1. PdSi$_4$TiZr$_2$ (Pm), $\mathrm{Ge_{Si}}$ defect (next to 2 Pd, 5 Si, 2 Ti and 3 Zr), 25% Ge: DFT (LDA) near-Fermi-level density of states (DOS, window half-width ≈ 0.4 eV) 0.458 states/eV per atom
2. PdSi (P213): DFT-PBEsol near-Fermi-level density of states (DOS, window half-width ≈ 0.4 eV) 0.380 states/eV per atom
3. CGeSi$_2$ (P3m1): GFN1-xTB (tight binding) near-Fermi-level density of states (DOS, window half-width ≈ 0.4 eV) 0.082 states/eV per atom
4. As$_4$P (Cm), $\mathrm{Ge_{As}}$ defect (site 3 of 8), 1 in 24: PBEsol+D3(BJ) near-Fermi-level density of states (DOS, window half-width ≈ 0.4 eV) 0.167 states/eV per atom
5. W3MoS4Te4 (Pm), Br substituting for S (site 2 of 4), 1 in 8: DFT (LDA) near-Fermi-level density of states (DOS, window half-width ≈ 0.4 eV) 0.317 states/eV per atom
6. Al$_2$C$_3$Zr$_5$ (R$\bar{3}$m): DFT-PBE near-Fermi-level density of states (DOS, window half-width ≈ 0.4 eV) 0.356 states/eV per atom
7. CrMoN$_2$ (Pmm2): DFT-PBE (remark: doubtful) near-Fermi-level density of states (DOS, window half-width ≈ 0.4 eV) 0.668 states/eV per atom
8. O$_4$RuTi (P$\bar{4}$2$_1$m), $\mathrm{O_{i}}$ (q = 0) defect, 24-atom cell: rSCAN near-Fermi-level density of states (DOS, window half-width ≈ 0.4 eV) 0.462 states/eV per atom
9. ordered Cu$_3$P$_{0.5}$As$_{0.5}$ (P4/mmm): DFT-PBEsol near-Fermi-level density of states (DOS, window half-width ≈ 0.4 eV) 0.291 states/eV per atom
10. L12 AuCu$_3$, $\mathrm{V_{Au}}$ (q = 0) defect, 32-atom cell: DFT-PBE near-Fermi-level density of states (DOS, window half-width ≈ 0.4 eV) 0.313 states/eV per atom
11. MoS$_2$Se$_2$Ti (P3m1), $\mathrm{F_{i}}$ (q = 0) defect, 24-atom cell: r2SCAN+D3(BJ) near-Fermi-level density of states (DOS, window half-width ≈ 0.4 eV) 0.212 states/eV per atom
12. GeMn$_3$ (P6$_3$/mmc): SCAN near-Fermi-level density of states (DOS, window half-width ≈ 0.4 eV) 0.752 states/eV per atom, DOS spin polarization near E$_F$ -8.66 %, highest spin moment of any atom 1.713 μ_B; vs measured: ordered moment 2 μB (hexagonal, for Mn, neutron diffraction)
13. Al$_9$Cu$_2$Ni$_2$Ti$_2$ (P3m1), $\mathrm{Co_{Ni}}$ defect (next to 8 Al and 3 Ti), 25% Co: DFT-PBEsol near-Fermi-level density of states (DOS, window half-width ≈ 0.4 eV) 0.461 states/eV per atom
14. PdPtSi (I$\bar{4}$m2), $\mathrm{Ag_{Pd}}$ defect, 1 in 8: revTPSS near-Fermi-level density of states (DOS, window half-width ≈ 0.4 eV) 0.446 states/eV per atom
15. C$_3$Nb$_2$Ti (P$\bar{3}$m1), $\mathrm{N_{C}}$ defect (next to 6 Nb), 8.33% N: DFT-PBE near-Fermi-level density of states (DOS, window half-width ≈ 0.4 eV) 0.368 states/eV per atom
16. ordered Ta$_{0.5}$Nb$_{0.5}$Co$_2$ (F$\bar{4}$3m): DFT-PBEsol near-Fermi-level density of states (DOS, window half-width ≈ 0.4 eV) 1.465 states/eV per atom, highest spin moment of any atom 0.222 μ_B